trigonal Ru3Ir2Co [P-3m1] by DFT-PBEsol => density of states N(E) averaged over approximately E_F ± 0.2 eV 1.058 states/eV per atom, spin polarization near the Fermi level -7.45 %, max. atomic spin moment m_s 1.279 Bohr magnetons
hexagonal YNb2B6 (10-10) [P6/mmm], 14.1 Å thin film by DFT-r2SCAN => density of states N(E) averaged over approximately E_F ± 0.2 eV 0.224 states/eV per atom
C40 tantalum digermanide by DFT-PBEsol => density of states N(E) averaged over approximately E_F ± 0.2 eV 0.368 states/eV per atom
Mg3Y3PdCu2 [P-62m], (10-10) surface, 6.4 Å film by vdW-DF2 => density of states N(E) averaged over approximately E_F ± 0.2 eV 0.836 states/eV per atom
monoclinic V2PtNi8 (100) [C2/m], 12.4 Å thin film by DFT-PBEsol => density of states N(E) averaged over approximately E_F ± 0.2 eV 1.184 states/eV per atom
Ta5Ga3, slab model of the (100) surface, ~10 Å thick, outermost Ga replaced by In by DFT-r2SCAN => density of states N(E) averaged over approximately E_F ± 0.2 eV 0.721 states/eV per atom
monoclinic WReS4 [Cm] by MS-PBEl => density of states N(E) averaged over approximately E_F ± 0.2 eV 0.459 states/eV per atom
orthorhombic InGaAlSb3 (110) [Amm2], 8.2 Å thin film by DFT-r2SCAN (remark: doubtful: the cells may differ in a second way, such as a distortion that only some of them made, so their differences needn't come from the stated change) => density of states N(E) averaged over approximately E_F ± 0.2 eV 0.275 states/eV per atom